Calculated properties

Q: What does LC-ωPBE give for a dangling bond on a Si atom bound to one other Si and two O atoms in the vicinity of the SiO2 interface on (110) Si0.75Ge0.25 pseudomorphic to Si (1.4 Å into the amorphous SiO2 from interface 1, total charge 0, reaction: Si• + HCl → Si-Cl + H) (remark: one path at one site in one model; not checked against measurements)?
A: The initial-state energy, EIS, with the lone neutral dangling bond and HCl in the gas phase as the energy zero is 0.66 eV, the apparent activation energy relative to the separated neutral dangling bond and gas-phase HCl is 1.52 eV, the energy of the final state with respect to the neutral dangling bond plus free HCl is 0.44 eV and the reaction energy referenced to isolated reactants, with the products fully separated is 0.34 eV.

Q: What does RPBE give for an As DB (AsGaIn back-bonded) near Al2O3/In0.5Ga0.5As(001) with As termination (1.4 Å into the In0.5Ga0.5As from interface 2, the lower As-terminated (001) face of In0.5Ga0.5As against Al2O3, total charge 0, reaction: among the atoms of As• + HCl, a step that breaks As-H and forms As-H) (remark: one path at one site in one model; not checked against measurements)?
A: The initial-state energy, EIS, with the lone neutral dangling bond and HCl in the gas phase as the energy zero is 0.15 eV, the energy of the final state with respect to the neutral dangling bond plus free HCl is 0.01 eV and the reaction energy referenced to isolated reactants, with the products fully separated is 2.49 eV.

Q: What does HSE give for a near-interface Ga dangling bond backed by three N, SiO2 on the polar faces of GaN (0.7 Å into the GaN from interface 1, the Ga face, (0001), of GaN against SiO2, total charge 0, reaction: among the atoms of Ga• + HCl, a step that breaks O-H and forms Ga-Cl) (remark: one path at one site in one model; an end point may not be fully relaxed; not checked against measurements)?
A: The initial-state energy, EIS, with the lone neutral dangling bond and HCl in the gas phase as the energy zero is -0.14 eV and the reaction energy referenced to isolated reactants, with the products fully separated is 0.80 eV.

Q: What does r²SCAN give for a near-interface Si dangling bond backed by three N, Si3N4 on the polar faces of Al0.25Ga0.75N (1.0 Å into the amorphous Si3N4 from interface 2, the N face, (000-1), of Al0.25Ga0.75N against Si3N4, total charge 0, reaction: among the atoms of Si• + HCl, a step that breaks N-Si and Si-H and forms N-H and Si-Cl) (remark: one path at one site in one model; not checked against measurements)?
A: The initial-state energy, EIS, with the lone neutral dangling bond and HCl in the gas phase as the energy zero is -0.02 eV and the reaction energy referenced to isolated reactants, with the products fully separated is 0.76 eV.

Q: What does RPBE give for a Si dangling bond (backed by one Ge, one O and one Si) near the interface of HfO2/SiO2 on Si0.75Ge0.25(001) strained to Si (0.6 Å into the Si0.75Ge0.25 from interface 1, the upper (001) face of Si0.75Ge0.25 against SiO2, total charge 0, reaction: Si• + HCl → Si-Cl + H) (remark: one path at one site in one model; the molecule starts bonded to another atom; the released atom ends up bonded, not free; an end point may not be fully relaxed; not checked against measurements)?
A: The initial-state energy, EIS, with the lone neutral dangling bond and HCl in the gas phase as the energy zero is -0.09 eV.

Task: estimate the RPBE result for a near-interface Si dangling bond backed by three Si, HfO2 on Si(001) (0.7 Å into the Si from interface 2, the lower (001) face of Si against HfO2, total charge 0, reaction: Si• + HCl → Si-Cl + H) (remark: one path at one site in one model; the released atom ends up bonded, not free; not checked against measurements).
Answer: initial-state energy, EIS, with the lone neutral dangling bond and HCl in the gas phase as the energy zero 1.07 eV, apparent activation energy relative to the separated neutral dangling bond and gas-phase HCl 1.07 eV and reaction energy referenced to isolated reactants, with the products fully separated 1.03 eV

Task: estimate the RPBE result for a Si dangling bond (backed by three Si, a centre of the Pb family) near the interface of Si(110)/SiO2 system (0.9 Å into the Si from interface 1, total charge 0, reaction: Si• + HCl → Si-Cl + H) (remark: one path at one site in one model; the released atom ends up bonded, not free; not checked against measurements).
Answer: initial-state energy, EIS, with the lone neutral dangling bond and HCl in the gas phase as the energy zero 1.65 eV, apparent activation energy relative to the separated neutral dangling bond and gas-phase HCl 1.85 eV, energy of the final state with respect to the neutral dangling bond plus free HCl 0.68 eV and reaction energy referenced to isolated reactants, with the products fully separated 1.32 eV

Task: estimate the HISS result for a Si dangling bond (backed by two Si and one O) near the interface of HfO2/SiO2 on Si(001) (0.6 Å into the Si from interface 1, the upper (001) face of Si against SiO2, total charge 0, reaction: Si• + HCl → Si-Cl + H) (remark: one path at one site in one model; the released atom ends up bonded, not free; not checked against measurements).
Answer: initial-state energy, EIS, with the lone neutral dangling bond and HCl in the gas phase as the energy zero 0.72 eV, apparent activation energy relative to the separated neutral dangling bond and gas-phase HCl 1.32 eV and reaction energy referenced to isolated reactants, with the products fully separated 0.61 eV

Q: What does RPBE give for a dangling bond of O3≡Si• type near the SiO2/Si0.5Ge0.5(001) interface (Si0.5Ge0.5 strained to Si) (3.6 Å into the amorphous SiO2 from interface 2, total charge 0, reaction: Si• + HCl → Si-Cl + H) (remark: one path at one site in one model; an end point may not be fully relaxed; not checked against measurements)?
A: The initial-state energy, EIS, with the lone neutral dangling bond and HCl in the gas phase as the energy zero is 0.40 eV, the apparent activation energy relative to the separated neutral dangling bond and gas-phase HCl is 0.68 eV, the energy of the final state with respect to the neutral dangling bond plus free HCl is 0.19 eV and the reaction energy referenced to isolated reactants, with the products fully separated is -0.04 eV.

Task: estimate the r²SCAN+rVV10 result for a near-interface Si dangling-bond defect backed by one N and two C at nitrided SiO2 on 4H-SiC(11-20) (0.6 Å into the 4H-SiC from interface 1, total charge 0, reaction: Si• + HCl → Si-Cl + H) (remark: one path at one site in one model; the start is hardly a minimum; the reactants have a lower arrangement; not checked against measurements).
Answer: initial-state energy, EIS, with the lone neutral dangling bond and HCl in the gas phase as the energy zero 0.45 eV

Q: What does HISS give for a Ge dangling bond back-bonded to three O atoms near the GeO2/Ge(001) interface (3.7 Å into the amorphous GeO2 from interface 2, total charge 0, reaction: Ge• + HCl → Ge-Cl + H) (remark: one path at one site in one model; the released atom ends up bonded, not free; an end point may not be fully relaxed; the path dips below its start; not checked against measurements)?
A: The initial-state energy, EIS, with the lone neutral dangling bond and HCl in the gas phase as the energy zero is -0.07 eV.